DFT results

With r2SCAN+rVV10, we obtain for a single W adatom on Ru(0001) with Mo in a quarter of its top layer (remark: the added element's arrangement is assumed) a nearest-neighbour distance to Ru at the saddle point for the most facile hop of 2.25 Å, a height above the topmost atom of the clean surface at the saddle point of the lowest-barrier hop of 1.77 Å, a Bader charge at the saddle point of the lowest-barrier hop of 0.27 e and an adatom spin moment magnitude (Hirshfeld) at the lowest-barrier hopping saddle point of 0.00 Bohr magnetons.
With r2SCAN+rVV10, we obtain for one Co atom adsorbed on two Ru monolayers grown pseudomorphically on Pt(111) (remark: the added element's arrangement is assumed) a shortest distance to an Ru atom at the most stable adsorption site of 2.41 Å, a height above the topmost atom of the clean surface at the most stable adsorption site of 1.67 Å, a Bader charge in the ground-state adsorption site of 0.15 e, an unsigned Hirshfeld spin moment of the adatom in its ground-state adsorption site of 2.25 Bohr magnetons and a hcp−fcc hollow-site energy difference of -0.247 eV.